Simulation summary

r²SCAN gives substitutional fluorine on the sulfur site (F<sub>S</sub>) (site 3 of 6) in SnTaHfS<sub>6</sub> (No. 156) (substituted fraction x = 1/24) a density of states within about 0.4 eV of the Fermi level of 0.310 states/eV per atom. r2SCAN+D3(BJ) predicts that S substituting for N (next to 1 Ta and 5 Zr) in Zr5TaN6 (Pm) (1 in 12) has a density of states within about 0.4 eV of the Fermi level of 0.335 states/eV per atom. r²SCAN predicts that Nb4N3 (Fmmm) has a density of states within about 0.4 eV of the Fermi level of 0.378 states/eV per atom. HSE06 predicts that substitutional chromium on the zirconium site (Cr<sub>Zr</sub>) in dizirconium silicide (No. 140) (25% Cr substitution) has a density of states within about 0.4 eV of the Fermi level of 0.378 states/eV per atom, a spin polarisation near the Fermi level of 22.70 %, a net spin moment of the cell of 1.965 μB and a largest spin moment on one atom of 3.696 μB. GAM gives Hf2PdAg3 (P4mm) a density of states within about 0.4 eV of the Fermi level of 0.474 states/eV per atom. BEEF-vdW predicts that a neutral vacant nitrogen site (Va<sub>N</sub>) (next to 1 Y and 5 Zr) in Zr<sub>3</sub>YN<sub>4</sub> (No. 65) (32-site supercell) has a density of states within about 0.4 eV of the Fermi level of 0.297 states/eV per atom. HSE06 predicts that substitutional titanium on the vanadium site (Ti<sub>V</sub>) in Mo<sub>3</sub>V (No. 225) (substituted fraction x = 1/8) has a density of states within about 0.4 eV of the Fermi level of 0.425 states/eV per atom. PBEsol predicts that Y<sub>4</sub>As<sub>3</sub>Te (No. 47) has a density of states within about 0.4 eV of the Fermi level of 0.243 states/eV per atom. BEEF-vdW gives Pt<sub>10</sub>Mn<sub>2</sub>AsP (No. 139) a density of states within about 0.4 eV of the Fermi level of 0.453 states/eV per atom, a spin polarisation near the Fermi level of 32.58 % and a largest spin moment on one atom of 3.930 μB. r²SCAN predicts that neutral niobium on the tantalum site (Nb<sub>Ta</sub>) in Ru<sub>3</sub>NbTaTi (No. 99) (24-site supercell) has a density of states within about 0.4 eV of the Fermi level of 0.711 states/eV per atom. HSE12s gives substitutional tin on the phosphorus site (Sn<sub>P</sub>) (next to 1 La, 2 Sc and 3 Y) in ScY<sub>2</sub>LaP<sub>4</sub> (No. 10) (substituted fraction x = 1/16) a density of states within about 0.4 eV of the Fermi level of 0.183 states/eV per atom. HSE06 predicts that Co3Si2Ge (P-3m1) has a density of states within about 0.4 eV of the Fermi level of 0.139 states/eV per atom, a spin polarisation near the Fermi level of 30.93 % and a largest spin moment on one atom of 1.049 μB.